First-principles data

DFT (LDA) predicts that ordered PbZr$_{0.5}$Ti$_{0.5}$O$_{3}$ (space group R3m, #160) has an electron effective mass of 1.31 m_e.
DFT (r2SCAN) predicts that MgSnSeTe (space group P3m1, #156) has an electron effective mass of 0.16 m_e.
DFT-PBE predicts that ordered Hg$_{0.375}$Zn$_{0.625}$S (space group Pm, #6) has an electron effective mass of 0.13 m_e.
GLLB-SC gives GeSiN2O (space group Cc) (-2% uniaxial strain along [010]) an electron effective mass of 0.44 m_e.
PBEsol+D3(BJ) gives 8H-ZnS (+2% biaxial strain in the (0001) plane, other dimensions held) an electron effective mass of 0.16 m_e. When unstrained ZnS (hexagonal (C6v)) is measured, the electron mass is 0.28 m_e (single crystal).
PBE+D3(BJ) gives ordered AlTe$_{0.25}$Se$_{0.5}$S$_{0.25}$ (space group P3m1, #156) an electron effective mass of 0.47 m_e.
PBE+D3(BJ) predicts that AlB$_{3}$N$_{4}$ (space group Imm2, #44) (at 6 GPa) has an electron effective mass of 0.45 m_e.
DFT-PBEsol gives SnHfCd$_{4}$O$_{8}$ (space group P2/m, #10) (-0.5% biaxial strain in the (010) plane) an electron effective mass of 0.17 m_e.
DFT (r2SCAN) predicts that AlH$_{3}$ (space group R$\bar{3}$c, #167) (-2% uniaxial strain along [0001]) has an electron effective mass of 0.33 m_e.
DFT-PBEsol gives ordered Mg$_{0.75}$Hg$_{0.25}$F$_{2}$ (space group Pmmm, #47) an electron effective mass of 0.70 m_e.
rev-vdW-DF2 predicts that ZnPbNCl (space group P3m1, #156) (+3% biaxial strain in the (0001) plane) has an electron effective mass of 0.42 m_e.
GLLB-SC gives WTeMo$_{2}$O$_{12}$ (space group P4, #75) (remark: doubtful) an electron effective mass of 0.37 m_e.
DFT-PBEsol gives YMg$_{4}$RbAs$_{4}$ (space group P2/m, #10) an electron effective mass of 0.33 m_e.
vdW-DF predicts that ordered SnS$_{1.5}$Se$_{0.5}$ (space group Imm2, #44) (-2.4% uniaxial strain along [100]) has an electron effective mass of 0.40 m_e.
DFT-PBEsol gives ordered Mg$_{0.5}$Zn$_{0.5}$Sc$_{2}$O$_{4}$ (space group F$\bar{4}$3m, #216) an electron effective mass of 0.55 m_e.
AM05 predicts that InB2AlP4 (space group Amm2) (+2% uniaxial strain along [001], other dimensions held) (remark: doubtful: the gap is so narrow that the bands may be inverted) has an electron effective mass of 0.51 m_e.
DFT-PBEsol gives La2O2Se (space group P-3m1) (remark: doubtful) an electron effective mass of 0.85 m_e.
DFT-PBEsol gives LiHTa2O6 (space group R3) (remark: doubtful) an electron effective mass of 1.39 m_e.
r2SCAN+rVV10 gives InB2N3 (space group Fmm2) an electron effective mass of 0.42 m_e.
DFT-PBEsol gives Y$_{2}$GeSiO$_{7}$ (space group C2/m, #12) (-3% uniaxial strain along [100], other dimensions held) an electron effective mass of 0.48 m_e.
DFT (LDA) predicts that orthorhombic FeS$_{2}$ has an electron effective mass of 1.42 m_e.
TPSS predicts that Sn$_{2}$PbBaO$_{6}$ (space group P4/mmm, #123) (at 15 GPa) has an electron effective mass of 0.29 m_e.
DFT-PBE predicts that TiZrPbSrO$_{6}$ (space group Pmm2, #25) (-1.5% uniaxial strain along [001]) (remark: doubtful) has an electron effective mass of 0.80 m_e.
r2SCAN+rVV10 gives Al$_{2}$NP (space group P$\bar{6}$m2, #187) an electron effective mass of 0.18 m_e.
PBE+U predicts that HfZr2TiO8 (space group Pm) (+2.4% uniaxial strain along [100]) has an electron effective mass of 1.12 m_e.
DFT-PBEsol gives Al$_{3}$In$_{2}$NP$_{4}$ (space group Cm, #8) (-2% biaxial strain in the (010) plane) (remark: doubtful) an electron effective mass of 0.19 m_e.
DFT-PBE predicts that Ag$_{3}$PO$_{4}$ (space group C2/c, #15) (+1% biaxial strain in the (010) plane) has an electron effective mass of 0.59 m_e.
DFT (r2SCAN) gives MnGe$_{3}$SSe$_{3}$ (space group R3m, #160) (remark: doubtful) an electron effective mass of 0.16 m_e.
GLLB-SC predicts that half-Heusler PtTiGe (+1.6% biaxial strain in the (001) plane, other dimensions held) (remark: doubtful) has an electron effective mass of 0.61 m_e.
DFT (LDA) gives trigonal K$_{2}$GeF$_{6}$ (-1.5% uniaxial strain along [0001]) an electron effective mass of 0.67 m_e.
AM05+U gives GaCuSSe (space group Cc, #9) (-2.4% biaxial strain in the (100) plane) an electron effective mass of 0.13 m_e.
DFT-PBE gives ordered Hf$_{0.5}$Zr$_{0.5}$O$_{2}$ (space group Pc, #7) (+2.25% biaxial strain in the (010) plane, other dimensions held) an electron effective mass of 2.03 m_e.